DFT results

r²SCAN run on orthorhombic calcium palladium boride CaPd4B (Pnma) finished: plasma energy = 3.43 eV, Fermi-surface rms average of v_F = 5.03 ×10⁵ m/s, ρλ = 22.5 ×10⁻¹⁶ Ω m², minimum plasma frequency = 2.91 eV, Drude plasma energy (maximum over directions) = 4.10 eV, best-axis ρλ = 16.4 ×10⁻¹⁶ Ω m²
r²SCAN run on ScMgNi2 (Fm-3m) finished: plasma energy = 6.36 eV, Fermi-surface rms average of v_F = 5.71 ×10⁵ m/s, ρλ = 7.35 ×10⁻¹⁶ Ω m²
r2SCAN+rVV10 run on monoclinic tin selenide SnSe3 (P21/m) finished: plasma energy = 1.33 eV, Fermi-surface rms average of v_F = 3.63 ×10⁵ m/s, ρλ = 119 ×10⁻¹⁶ Ω m², minimum plasma frequency = 0.93 eV, Drude plasma energy (maximum over directions) = 1.53 eV, best-axis ρλ = 87.7 ×10⁻¹⁶ Ω m²
r²SCAN run on AgCuSn2S4 (Fmm2) finished: plasma energy = 2.88 eV, Fermi-surface rms average of v_F = 7.49 ×10⁵ m/s, ρλ = 49.2 ×10⁻¹⁶ Ω m², minimum plasma frequency = 0.96 eV, Drude plasma energy (maximum over directions) = 4.75 eV, best-axis ρλ = 19.1 ×10⁻¹⁶ Ω m²
r²SCAN run on NiAs-type NbS (P63/mmc) finished: plasma energy = 6.36 eV, Fermi-surface rms average of v_F = 5.87 ×10⁵ m/s, ρλ = 7.90 ×10⁻¹⁶ Ω m², minimum plasma frequency = 6.17 eV, Drude plasma energy (maximum over directions) = 6.45 eV, best-axis ρλ = 7.62 ×10⁻¹⁶ Ω m²
r²SCAN run on tetragonal ordered YPt2Ge1.5Si0.5 (P-4m2) finished: plasma energy = 4.85 eV, Fermi-surface rms average of v_F = 5.93 ×10⁵ m/s, ρλ = 13.0 ×10⁻¹⁶ Ω m², minimum plasma frequency = 3.69 eV, Drude plasma energy (maximum over directions) = 5.34 eV, best-axis ρλ = 10.8 ×10⁻¹⁶ Ω m²
r²SCAN run on orthorhombic TiNbZn4 intermetallic (Pmmm) finished: plasma energy = 2.92 eV, Fermi-surface rms average of v_F = 3.12 ×10⁵ m/s, ρλ = 18.8 ×10⁻¹⁶ Ω m², minimum plasma frequency = 2.17 eV, Drude plasma energy (maximum over directions) = 3.97 eV, best-axis ρλ = 10.9 ×10⁻¹⁶ Ω m²
r²SCAN run on cubic HfNiIrSn intermetallic (F-43m) finished: plasma energy = 4.20 eV, Fermi-surface rms average of v_F = 4.23 ×10⁵ m/s, ρλ = 12.0 ×10⁻¹⁶ Ω m²
r²SCAN run on tetragonal NiRh3Ir12 intermetallic (P4/mmm) finished: plasma energy = 6.93 eV, Fermi-surface rms average of v_F = 5.19 ×10⁵ m/s, ρλ = 5.81 ×10⁻¹⁶ Ω m², minimum plasma frequency = 6.07 eV, Drude plasma energy (maximum over directions) = 7.32 eV, best-axis ρλ = 5.26 ×10⁻¹⁶ Ω m²
r²SCAN run on Pd6Cu2Zn (Fmmm) finished: plasma energy = 6.00 eV, Fermi-surface rms average of v_F = 5.74 ×10⁵ m/s, ρλ = 9.12 ×10⁻¹⁶ Ω m², minimum plasma frequency = 5.50 eV, Drude plasma energy (maximum over directions) = 6.32 eV, best-axis ρλ = 8.01 ×10⁻¹⁶ Ω m²
r²SCAN run on trigonal Gd2Pd3PtSn2 intermetallic (P3m1) finished: plasma energy = 4.83 eV, Fermi-surface rms average of v_F = 6.14 ×10⁵ m/s, ρλ = 13.8 ×10⁻¹⁶ Ω m², minimum plasma frequency = 3.39 eV, Drude plasma energy (maximum over directions) = 5.41 eV, best-axis ρλ = 11.5 ×10⁻¹⁶ Ω m²
r²SCAN run on orthorhombic Pt5Cu2Sn intermetallic (Pbam) finished: plasma energy = 3.93 eV, Fermi-surface rms average of v_F = 3.76 ×10⁵ m/s, ρλ = 13.6 ×10⁻¹⁶ Ω m², minimum plasma frequency = 3.52 eV, Drude plasma energy (maximum over directions) = 4.34 eV, best-axis ρλ = 12.9 ×10⁻¹⁶ Ω m²
r²SCAN run on orthorhombic SrMgGaAl2 intermetallic (Imm2) finished: plasma energy = 4.28 eV, Fermi-surface rms average of v_F = 8.16 ×10⁵ m/s, ρλ = 22.5 ×10⁻¹⁶ Ω m², minimum plasma frequency = 3.01 eV, Drude plasma energy (maximum over directions) = 5.01 eV, best-axis ρλ = 16.9 ×10⁻¹⁶ Ω m²
r²SCAN run on rhombohedral Mg3ZrCu4 intermetallic (R-3m) finished: plasma energy = 4.45 eV, Fermi-surface rms average of v_F = 5.32 ×10⁵ m/s, ρλ = 15.0 ×10⁻¹⁶ Ω m², minimum plasma frequency = 3.99 eV, Drude plasma energy (maximum over directions) = 5.25 eV, best-axis ρλ = 11.2 ×10⁻¹⁶ Ω m²
r²SCAN run on HfZnGa (P63/mmc) finished: plasma energy = 4.40 eV, Fermi-surface rms average of v_F = 6.17 ×10⁵ m/s, ρλ = 17.0 ×10⁻¹⁶ Ω m², minimum plasma frequency = 3.38 eV, Drude plasma energy (maximum over directions) = 5.94 eV, best-axis ρλ = 10.6 ×10⁻¹⁶ Ω m²
r2SCAN+rVV10 run on Nb2WSe6 (C2/m) finished: plasma energy = 1.69 eV, Fermi-surface rms average of v_F = 2.87 ×10⁵ m/s, ρλ = 53.9 ×10⁻¹⁶ Ω m², minimum plasma frequency = 0.93 eV, Drude plasma energy (maximum over directions) = 2.46 eV, best-axis ρλ = 27.8 ×10⁻¹⁶ Ω m²